Q: What does PBE force theorem, mean field give for cubic nickel(II) oxide (transition: Néel)?
A: The Néel point from molecular-field theory with force-theorem exchange constants is 820 K.

Q: What does PBE force theorem, mean field give for tetragonal BaFe2Te4 [#87] (transition: Néel)?
A: The Néel point from molecular-field theory with force-theorem exchange constants is 1402 K.

Task: estimate the PBE force theorem, mean field result for hexagonal Be3Mn2Ni [#194] (transition: Néel).
Answer: Néel point from molecular-field theory with force-theorem exchange constants 1297 K

Task: estimate the PBE force theorem, mean field result for orthorhombic FeSiTa [#62] (transition: Néel).
Answer: Néel point from molecular-field theory with force-theorem exchange constants 475 K